DFT results

When a two-dimensional structure of rhombohedral MoS2 (2 layers) is calculated with HSE06@PBE, the theoretical band gap is 1.74 eV. We ran HSE06@PBE on a two-dimensional structure of MgAu2SiS4 [Pmn21, #31] (2 layers) (remark: doubtful: the step to a band edge, which was taken from another method's bands, may not hold here) and found that its ionization energy is 5.83 eV. We ran PBE on the (110) face of cobalt nickel silicide (CoNiSi2) [Pmm2, #25] (6.5 Å film) and found that its work function is 4.68 eV. We ran SevenNet-0 (machine-learned potential) on thallium bismuth fluoride (TlBiF4) [P-421m, #113] and found that its shear modulus (Hill average) is 7.98 GPa, its Young's modulus (Hill average) is 22.08 GPa, its elastic constant C11 is 36.85 GPa, its elastic constant C12 is 26.75 GPa, its elastic constant C13 is 27.51 GPa and its elastic constant C33 is 53.31 GPa. We ran PBEsol on the (001) face of zinc phosphide (ZnP2) [P41212, #92] (18.4 Å film) and found that its mean distance to the nearest neighbour is 2.223 Å, its distance between the film's outermost nuclei is 16.58 Å and its shortest distance between two atoms is 2.171 Å. When BaSrCu4O4 [I-4m2] is calculated with PBE, the highest zone-centre vibration of the computed cell is 569.8 cm⁻¹ and the energy of mixing from SrCu2O2 and BaCu2O2 in the I41/amd structure is 6.640 meV/atom. When the (100) surface of HfNiSi2 [Pmn21] (7.7 Å film) is calculated with r2SCAN, the density of states within about 0.2 eV of the Fermi level is 0.345 states/eV per atom. We ran vdW-DF-cx on tungsten molybdenum carbide (WMoC) [P21212, #18] and found that its theoretical band gap is 0.00 eV. We ran PBE+D3 on SnSi5C4Ge2 [P3m1, #156] (remark: doubtful: it includes the strain energy of another functional's geometry) and found that its formation energy is 0.33 eV/atom. We ran PBE on FeSi-type CoSi(001) (4.4 Å film) and found that its surface energy is 1.86 J/m2. We ran PBE on GaAl2AsSb2(11-20) [P3m1, #156] (6.4 Å film) and found that its surface energy is 0.54 J/m2. In experiments on SiO2 (P41212), the formation enthalpy is -216.9 kcal/mol (α-cristobalite, 298 K). When low cristobalite (SiO2) is calculated with PBEsol (remark: doubtful: it includes the strain energy of another functional's geometry), the formation energy is -2.87 eV/atom. When Bi2Sb2Se3Te3(010) [Cm, #8] (4.2 Å film) is calculated with PBE, the mean distance to the nearest neighbour is 2.697 Å, the distance between the film's outermost nuclei is 5.264 Å and the shortest distance between two atoms is 2.562 Å. We ran r2SCAN on a film with its surfaces parallel to the (11-20) planes of molybdenum carbide (MoC) (about 7 Å thick, with P for the outermost C) and found that its work function is 4.52 eV. When a neutral oxygen vacancy defect (v_O) in lithium gold oxide (LiAuO) [Cmme, #67] (24-atom cell, from the pure elements) is calculated with PBEsol, the formation energy is 2.35 eV. When the (100) face of tungsten ruthenium oxide (WRuO4) [Cmmm, #65] (10.1 Å film) is calculated with PET-OMAD-S (machine-learned potential), the surface energy is 1.65 J/m2. When LiCo3Fe3SiGe3 [R3m] is calculated with WC, the density of states within about 0.4 eV of the Fermi level is 0.804 states/eV per atom, the spin polarisation near the Fermi level is -34.39 % and the largest spin moment on one atom is 1.951 μB. We ran PBEsol on the (010) surface of W3Ge2Si4 [Fmm2] (6.9 Å film) and found that its density of states within about 0.2 eV of the Fermi level is 0.711 states/eV per atom. When zirconium ruthenium tungsten silicide (Zr3Ru2WSi3) [Amm2, #38] is calculated with PBEsol (remark: doubtful: it includes the strain energy of another functional's geometry), the formation energy is -0.89 eV/atom. We ran PBE on SnSiO4 [P21, #4] and found that its formation energy is -2.05 eV/atom. We ran PBE on Na4Ag2SbAs [Amm2, #38] and found that its density is 4.158 g/cm³, its mean distance to the nearest neighbour is 2.866 Å, its lattice constant a is 5.769 Å, its lattice constant b is 9.125 Å, its lattice constant c is 7.653 Å and its mean distance from Sb to its 2 nearest neighbours is 2.722 Å. We ran PET-OMat-S (machine-learned potential) on spinel CdAl2S4 [Fd-3m, #227] and found that its shear modulus (Hill average) is 29.22 GPa, its Young's modulus (Hill average) is 78.13 GPa, its elastic constant C11 is 98.71 GPa, its elastic constant C12 is 70.29 GPa, its elastic constant C44 is 47.16 GPa and its Poisson's ratio (Hill average) is 0.337. We ran SevenNet-l3i5+D3(BJ) (machine-learned potential) on BiInSTe2 [Cm, #8] and found that its volume is 28.5 Å³/atom. We ran PBEsol on a phosphorus atom occupying a silicon lattice site (P_Si) (site 3 of 5) in PbSi5C6 [Cm, #8] (1 in 10) and found that its substitution energy is 1.85 eV.